VS4Br [C2/c]
functional: r²SCAN+rVV10
formation energy from the elements: -0.54 eV atom⁻¹